{"formula": "silicon vacancy close to the interface between a SiO₂ overlayer and 4H-SiC(1-100)", "case": "1.1 Å into the 4H-SiC from interface 2, at a site bonded to 3 C + 1 O", "xc": "HSE", "remark": "one site in one model; a metastable level; the defect moves or rebonds away from this site; includes a wider rearrangement of the stack; its rebonding leaves an atom further out short of a bond; a broken-symmetry spin state; this method missed its lab check", "trap energy E_T − E_V for the 0/-1 transition, with E_V of 4H-SiC [eV]": 2.54, "ε(0/-1) relative to the conduction band minimum of 4H-SiC, measured downward [eV]": 0.60, "ε(0/-1) − E_VBM, a-SiO₂ [eV]": 5.04, "trap level (0/-1) below E_C of a-SiO₂ [eV]": 2.44}